Simulation summary

HSE run on CdSn(As₀.₁P₀.₉)₂ [No. 122], random solid solution finished: calculated E_g^SOC = 1.09 eV